* Ga3PtY3 (P-1), neutral vacancy on the Ga sublattice (V_Ga) (next to 1 Ga and 1 Pt), 28-atom cell, from the pure elements: DFT-r2SCAN formation energy 2.56 eV
* (1 0 0)-oriented GaZnFe4 surface (C2/m), 7.0 Å film: DFT-PBEsol (remark: doubtful: the cells may differ in a second way, such as a distortion that only some of them made, so their differences needn't come from the stated change) work function 4.72 eV
* ZnHf2 (I4/mmm), Zr substituting for Hf (Zr_Hf), 1 in 18: r²SCAN+SOC density of states within about 0.4 eV of the Fermi level 0.646 states/eV per atom
* Co2Cu2Lu2AsP3 (C2): DFT-r2SCAN formation energy -0.71 eV/atom
* Ag2CdSiSe2Te2 (Fmm2), (110) surface, 15.1 Å film: SevenNet-0 (machine-learned potential) surface energy 0.23 J/m2
* HgTl2SiSe4 (I-42m), neutral Si on the Hg site (Si_Hg), 32-atom cell, from the pure elements: DFT-HSE06 (remark: doubtful: it includes the strain energy of another functional's geometry) formation energy 0.96 eV
* wolframite-type NbScO4 (P2/c), Pb substituting for Sc (Pb_Sc), 1 in 4: r²SCAN+rVV10 substitution energy 8.03 eV
* Sn2AsTe (P-3m1): DFT-r2SCAN density of states within about 0.4 eV of the Fermi level 0.433 states/eV per atom
* hexagonal InGdO3: DFT-PBEsol formation energy -2.60 eV/atom
* (1 0 0)-oriented PtCo2 surface (C2/m), 3.9 Å film: DFT-HSE06 calculated band gap 0.00 eV
* (10-10)-oriented In3Au2PtY3 surface (P-62m), 19.9 Å film: r²SCAN+SOC (remark: doubtful) density of states within about 0.2 eV of the Fermi level 0.559 states/eV per atom
* (11-20)-oriented Al4CdAs4Se surface (R3m), 8.1 Å film: N12-SX calculated smallest direct gap 2.138 eV
* ZnPb3STe3 (Amm2): PET-OMAD-S (machine-learned potential) volume 31.0 Å³/atom
* Ti6Al2C (Fm-3m), (111) surface, 14.1 Å film: BEEF-vdW net magnetic moment 0.19 μB/atom
* (11-20)-oriented SnNi2Sb surface (P-6m2), 9.8 Å film: OFR2 work function 4.61 eV
* Zn6AuPd2 (P-62m), neutral Pd on the Zn site (Pd_Zn) (12-fold site), 27-atom cell: MGGAC density of states within about 0.4 eV of the Fermi level 0.313 states/eV per atom
* Cu2MgBa (P6_3/mmc): PET-MAD-S 1.6 (machine-learned potential) shear modulus (Hill average) 13.91 GPa, Young's modulus (Hill average) 37.44 GPa, elastic constant C11 72.58 GPa, elastic constant C12 42.02 GPa, elastic constant C13 20.73 GPa, elastic constant C33 59.73 GPa
* GaAlGe2S6 (P312): DFT (LDA) (remark: doubtful: it includes the strain energy of another functional's geometry) formation energy -0.63 eV/atom
* (1 0 0)-oriented GaNiPdMn surface (I-4m2), 9.5 Å film: DFT-HSE06 work function 4.26 eV
* (1 0 0)-oriented Ni4PdFe surface (C2/m), 7.5 Å film: PET-OMat-S (machine-learned potential) surface energy 2.25 J/m2
* (0 0 1)-oriented Sn6InRh4 surface (I-42m), 9.7 Å film: DFT-r2SCAN calculated band gap 0.00 eV
* Al3Pd4Hf (R-3m), Zr substituting for Hf (Zr_Hf), 1 in 4: DFT-PBEsol substitution energy 0.04 eV
* RbIO2F2 (Pca21), (100) surface, 4.2 Å film: r²SCAN+rVV10 electron affinity 2.42 eV
* Ag5InSn (C2/c): DFT-r2SCAN lattice constant a 12.39 Å, lattice constant b 8.007 Å, lattice constant c 5.474 Å